Simulation summary

formula	symmetry	system	method	result
Re2OsC	P63mc, #186	-	r²SCAN	formation enthalpy -0.03 eV per atom
Cr2CoGa	P-3m1, #164	compare: mixture	DFT-LDA	calculated LDA band gap 0.00 eV
P3O7	Cc	-	r2SCAN+rVV10	formation enthalpy -2.09 eV per atom
Zn4PF5	P21, #4	-	r2SCAN+rVV10	volume 13.8 Å³ per atom
V6InSn	Pm-3, #200	-	r²SCAN	compression modulus 113 GPa
Na2TcPb	P4/nmm, #129	-	r²SCAN	largest atomic magnetic moment 0.72 μB; volume magnetization μ_0M 0.00 T; abs(P(E_F)) 0.00 %; energy of the lowest non-ferromagnetic order relative to the ferromagnetic state -4 meV per magnetic atom
Ge3Sb2Se3	Pm-3m, #221	-	r2SCAN+D4	compression modulus 60 GPa
Be2Sn2As3P	C2, #5	-	G0W0 with spin-orbit coupling	calculated bandgap 1.42 eV
Li2Mn2GaTe5	P1	(101) surface	r²SCAN	surface energy σ 0.35 J/m2
ThZr2Fe9	R-3m, #166	(10-11)-oriented surface	r²SCAN	work function Φ 3.27 eV
CsBiMoSe5	P1	-	r²SCAN	formation enthalpy -0.69 eV per atom
Nb7Ge3	P63mc, #186	-	r²SCAN	magnetization M 0.00 μB/atom